Within r2SCAN, Ra2EuSbO6 in Fm-3m is found to have a computed bandgap of 0.37 eV.
AlSiO₃ in P3̄1m, No. 162 was studied in HSE06, where its computed bandgap equals 6.82 eV.
Within HSE06, potassium cobalt rhodium chloride (KCo₂RhCl₈) in R3̄, No. 148 is found to have a computed bandgap of 2.97 eV.
GaAs3O9 in Cc was studied in r2SCAN, where its computed bandgap equals 3.38 eV.
Within HSE06, strontium scandium indium selenide (Sr₂ScInSe₅) in Cmc2₁, No. 36 is found to have a computed bandgap of 2.29 eV.
C₂₆H₃₄N₂O₄ in P1̄, No. 2 was studied in HSE06, where its computed bandgap equals 2.95 eV.
LaAt₃ in Cmcm, No. 63 was studied in HSE06, where its computed bandgap equals 2.16 eV.
Within HSE06, RaNiAtO₆ in C2, No. 5 is found to have a computed bandgap of 2.12 eV.
Cu₂Ga₂Te₃Se in C2, No. 5 was studied in HSE06, where its computed bandgap equals 1.34 eV.
Within r2SCAN, platinum indium selenide (Pt₂InSe₃) in P3̄m1, No. 164 is found to have a computed bandgap of 0.00 eV.
Within r2SCAN, intermetallic Sc₄Pt₂In₅ in P2/m, No. 10 is found to have a computed bandgap of 0.00 eV.
Within HSE06, bismuth magnesium manganese oxide (Bi₂MgMnO₆) in R3, No. 146 is found to have a computed bandgap of 2.87 eV.